{"formula": "cubic GaIn₃O", "sg": "Pm-3m, #221", "xc": "MACE-MPA-0 (machine-learned potential)", "bulk modulus B0 [GPa]": 33}